Calculated properties

compound	case	theory	remark	result
surface reaction SiH$_{2}$I$_{2}$(ads) → SiH$_{2}$I(ads) + I(ads) on NiSi(111) (Ni/Si termination, Ni precoverage 7.8 nm⁻²)	1.16 nm² cell	optB88-vdW//rev-vdW-DF2	the same calculation in rev-vdW-DF2 missed its lab check on clean surfaces' barriers; the surface itself rearranges; an adsorbate has partly split; an adsorbed state may be short-lived; it may split as it lands; the path may rise further; only an estimate, as no saddle converged; further bonds break past the saddle	activation barrier from the adsorbed reactant 0.04 eV
reaction SiHCl$_{3}$* → SiCl$_{3}$* + H* on Ru/Si-terminated CsCl-type RuSi(110) with 16.5 Ru per nm² preadsorbed	0.97 nm² cell	optB88-vdW//rev-vdW-DF2	the same calculation in rev-vdW-DF2 missed its lab check on clean surfaces' barriers; the program warned about an electronic state; an adsorbed state may be short-lived; it may split as it lands; the saddle is mainly another motion than the bond's breaking	activation barrier from the adsorbed reactant 0.12 eV
H$_{2}$* dissociation to 2 H* on NH/Ir(111) at a coverage of 7.8 NH/nm²	1.03 nm² cell	rev-vdW-DF2	this method missed its lab check on clean surfaces' barriers; the layer rearranges into a lower form than its reference; the layer has a lower arrangement that the search missed; the barrier may be too high, as the path starts above the reactants' lowest state; counts from the reactant's rearranged layer; the top may be too high, as its layer is in a higher form than the reactant's; the saddle is mainly another motion than the bond's breaking	activation barrier from the adsorbed reactant 0.63 eV
Ti(CH$_{3}$)Cl$_{3}$* → Ti(CH$_{3}$)Cl$_{2}$* + Cl* on Si-terminated C54-TiSi$_{2}$(111) with 5.9 I/nm² preadsorbed	1.36 nm² cell	r2SCAN+rVV10//rev-vdW-DF2	the same calculation in rev-vdW-DF2 missed its lab check on clean surfaces' barriers; an adsorbed state may be short-lived; the layer has a lower arrangement that the search missed	activation barrier from the adsorbed reactant 0.35 eV
SiF$_{2}$CH$_{3}$* → CH$_{3}$* + SiF$_{2}$* on Pt(111)	-	r2SCAN+rVV10//rev-vdW-DF2	the same calculation in rev-vdW-DF2 missed its lab check	activation barrier from the adsorbed reactant 0.44 eV
dissociation of Mo(C$_{6}$H$_{6}$)(CO)$_{3}$* into Mo(C$_{6}$H$_{6}$)(CO)$_{2}$* and CO* on the Mo(110) surface precovered with CO at 9.1 nm⁻²	1.75 nm² cell	r2SCAN+rVV10//rev-vdW-DF2	the same calculation in rev-vdW-DF2 missed its lab check on clean surfaces' barriers; the barrier may be too high, as the path starts above the reactants' lowest state	activation barrier from the adsorbed reactant 1.84 eV; energy of the transition state less that on the clean surface, both relative to the gas 1.88 eV
reaction Rh(Me-amd)(CO)* → Rh(Me-amd)* + CO* on Si-terminated MnP-type RhSi(011) (axes b < a < c) precovered with 15.2 Si per nm²	1.58 nm² cell, Me-amd: N,N'-dimethylacetamidinate	optB88-vdW//rev-vdW-DF2	the same calculation in rev-vdW-DF2 missed its lab check on clean surfaces' barriers; the surface itself rearranges; an adsorbed state may be short-lived; the barrier may be far too high, as the path may not begin at the reactant's lowest pose	activation barrier from the adsorbed reactant 0.86 eV
the reaction MoCl5* → MoCl4* + Cl* on Si-terminated Mo3Si(110) precovered with 17.7 Mo per nm²	1.35 nm² cell	RPBE//rev-vdW-DF2	an adsorbed state may be short-lived; it may split as it lands; a reactant or product has no intact minimum; further bonds break past the saddle	activation barrier from the adsorbed reactant 0.04 eV
the reaction CHCCHO* → CHCCO* + H* on Rh(100)	-	rev-vdW-DF2	this method missed its lab check	activation barrier from the adsorbed reactant 0.86 eV; energy of the transition state relative to the gas-phase reactant -3.20 eV
reaction Co(tmeda)Cl2* → CoCl2* + tmeda* on Si-terminated CoSi2(111)	tmeda: tetramethylethylenediamine	optB88-vdW//rev-vdW-DF2	the same calculation in rev-vdW-DF2 missed its lab check	activation barrier from the adsorbed reactant 0.62 eV
bond-breaking step that turns adsorbed CH$_{2}$CHCHCO into adsorbed CH$_{2}$CCHCO plus hydrogen adatom on Al/Ru-terminated RuAl(110)	-	r2SCAN+rVV10//rev-vdW-DF2	the same calculation in rev-vdW-DF2 missed its lab check; the slab's lower magnetic state isn't used	activation barrier from the adsorbed reactant 0.75 eV; energy of the transition state relative to the gas-phase reactant -2.46 eV
reaction Ru(C2H4)Cp(CO)2* → RuCp(CO)2* + C2H4* on Ru(0001)	-	optB88-vdW//rev-vdW-DF2	the same calculation in rev-vdW-DF2 missed its lab check; a ligand is bound by another atom than usual; an adsorbate's ring lies on the surface, and has nearly left its metal; the path may rise further; only an estimate, as no saddle converged	activation barrier from the adsorbed reactant 0.60 eV
surface reaction Al(C$_{2}$H$_{5}$)Cl_ads → AlCl_ads + C$_{2}$H$_{5}$_ads on NiAl(100), Al termination	-	optB88-vdW//rev-vdW-DF2	the same calculation in rev-vdW-DF2 missed its lab check	activation barrier from the adsorbed reactant 0.37 eV
H-transfer step from adsorbed CH$_{2}$CCH$_{2}$ to the Co(0001) surface, CH$_{2}$CCH$_{2}$* → CH$_{2}$CCH* + H*	-	rev-vdW-DF2	this method missed its lab check; the program warned about an electronic state; the saddle is mainly another motion than the bond's breaking	activation barrier from the adsorbed reactant 0.24 eV
reaction Al(acac)(CH3)2* → Al(acac)(CH3)* + CH3* on Al/Cu-terminated θ-CuAl2(101)	acac: acetylacetonate	optB88-vdW//rev-vdW-DF2	the same calculation in rev-vdW-DF2 missed its lab check	activation barrier from the adsorbed reactant 0.73 eV; energy of the transition state relative to the gas-phase reactant -0.58 eV
the reaction CH3CCHCCH2* → CH3CCHCCH* + H* on Al-terminated Ni2Al3(10-11)	-	r2SCAN+rVV10//rev-vdW-DF2	the same calculation in rev-vdW-DF2 missed its lab check	activation barrier from the adsorbed reactant 1.12 eV
the reaction AlI3* → AlI2* + I* on Al/Ir-terminated IrAl(110) precovered with 7.8 Cl per nm²	1.02 nm² cell	rev-vdW-DF2	this method missed its lab check on clean surfaces' barriers; the layer rearranges into a higher form than its reference, and a lower one may exist; the barrier may be too high, as the path starts above the reactants' lowest state; the saddle is mainly another motion than the bond's breaking	activation barrier from the adsorbed reactant 0.47 eV
dissociation HfBr* → Hf* + Br* on Hf/N-terminated HfN(100)	-	optB88-vdW//rev-vdW-DF2	the same calculation in rev-vdW-DF2 missed its lab check	activation barrier from the adsorbed reactant 0.58 eV
NH(ad) → H(ad) + N(ad) on the Al-terminated D0₂₃ ZrAl$_{3}$(110) slab	-	r2SCAN+rVV10//rev-vdW-DF2	the same calculation in rev-vdW-DF2 missed its lab check	activation barrier from the adsorbed reactant 1.55 eV
H loss from cyclo[CH$_{2}$CH$_{2}$CH$_{2}$CH$_{2}$CH$_{2}$CH$_{2}$]* to the surface, giving cyclo[CH$_{2}$CH$_{2}$CH$_{2}$CH$_{2}$CH$_{2}$CH]* + H*, on Si/Ti-terminated Ti$_{5}$Si$_{3}$(0001)	-	r2SCAN+rVV10//rev-vdW-DF2	the same calculation in rev-vdW-DF2 missed its lab check; run without spin, with rev-vdW-DF2's change with spin added; the program warned about an electronic state	activation barrier from the adsorbed reactant 0.40 eV; energy of the transition state relative to the gas-phase reactant -0.32 eV
the reaction AlH3(N(CH3)3)* → AlH2(N(CH3)3)* + H* on Al-terminated Al3Ta(110) precovered with 8.6 CH3O per nm²	1.4 nm² cell	RPBE//rev-vdW-DF2	an adsorbed state may be short-lived; it may split as it lands; the layer has a lower arrangement that the search missed; the surface itself rearranges; the layer rearranges into a higher form than its reference, and a lower one may exist; only an estimate, as no saddle converged; the reactant is unbound in this method, so this means little	activation barrier from the adsorbed reactant 1.37 eV
the reaction SiH2Br2* → SiHBr2* + H* on Si-terminated HfSi(210) (axes b < c < a)	-	r2SCAN+rVV10//rev-vdW-DF2	the same calculation in rev-vdW-DF2 missed its lab check; it probably has a faster way to split	activation barrier from the adsorbed reactant 0.42 eV; energy of the transition state relative to the gas-phase reactant -1.64 eV
reaction Pt(CH3)3(Cp)* → Pt(CH3)3* + (Cp)* on Si-terminated PtSi(011) (axes b < a < c) precovered with 3.8 CH3 per nm²	1.58 nm² cell	r2SCAN+rVV10//rev-vdW-DF2	the same calculation in rev-vdW-DF2 missed its lab check on clean surfaces' barriers; the barrier may be too high, as the path starts above the reactants' lowest state; the saddle has no imaginary mode on a rigid slab; further bonds break past the saddle	activation barrier from the adsorbed reactant 1.37 eV; energy of the transition state relative to the gas-phase reactant -0.56 eV
reaction Sc(Me-amd)Cp2* → Sc(CH3NC(CH3)NCH2)Cp2* + H* on Sc/Si-terminated ScSi(010) (axes c < a < b)	Me-amd: N,N'-dimethylacetamidinate	RPBE//rev-vdW-DF2	an adsorbate's ring lies on the surface, and has nearly left its metal; further bonds break past the saddle	activation barrier from the adsorbed reactant 1.10 eV
SiCl$_{4}$* scission to SiCl$_{3}$* + Cl* on Si-terminated NiSi$_{2}$ (111) precovered by 8.7 Cl nm⁻²	1.15 nm² cell	r2SCAN+rVV10//rev-vdW-DF2	the same calculation in rev-vdW-DF2 missed its lab check on clean surfaces' barriers; the surface itself rearranges; the barrier may be too high, as the path starts above the reactants' lowest state; the layer rearranges into a higher form than its reference, and a lower one may exist; the barrier may be too low, as DFT didn't follow the whole path	activation barrier from the adsorbed reactant 3.35 eV
the reaction MoP(PF3)4* → MoP(PF3)3* + PF3* on Mo/N-terminated β-Mo2N(001)	-	optB88-vdW//rev-vdW-DF2	the same calculation in rev-vdW-DF2 missed its lab check; a pose with a barely broken bond is lower; the barrier may be too low, as DFT didn't follow the whole path; an earlier saddle may be higher	activation barrier from the adsorbed reactant 0.06 eV
SiHF$_{2}$* → SiF$_{2}$* + H* on Si-terminated ZrSi$_{2}$(021) (c < a < b)	-	optB88-vdW//rev-vdW-DF2	the same calculation in rev-vdW-DF2 missed its lab check	activation barrier from the adsorbed reactant 0.68 eV
bond cleavage in adsorbed MoOI$_{4}$ yielding MoOI$_{3}$* + I* on the Mo/Si termination of tetragonal MoSi$_{2}$(110)	-	RPBE//rev-vdW-DF2	-	activation barrier from the adsorbed reactant 0.16 eV; energy of the transition state relative to the gas-phase reactant -3.93 eV
elementary step NbCl$_{5}$* → NbCl$_{4}$* + Cl* on NbSi$_{2}$(10-12) (Si termination) with CH$_{3}$ pre-adsorbed at 6.5 per nm²	1.53 nm² cell	RPBE//rev-vdW-DF2	the surface itself rearranges; includes a transfer of charge that depends on the cell, and is probably overstated; the layer rearranges into a higher form than its reference, and a lower one may exist; may include a further rebuilding of the surface; getting through the layer probably has a higher barrier	activation barrier from the adsorbed reactant 3.14 eV
dissociation of adsorbed MoOI$_{2}$ into MoOI* and I* on Si-terminated Mo$_{5}$Si$_{3}$(110)	-	r2SCAN+rVV10//rev-vdW-DF2	the same calculation in rev-vdW-DF2 missed its lab check; the barrier may be too low, as DFT didn't follow the whole path	activation barrier from the adsorbed reactant 1.21 eV
CH$_{3}$N(CH$_{2}$)CH$_{2}$* → CH$_{2}$N(CH$_{2}$)CH$_{2}$* + H*, Al/Cu-terminated η2-CuAl(001), axes b < c < a	-	RPBE//rev-vdW-DF2	-	activation barrier from the adsorbed reactant 1.31 eV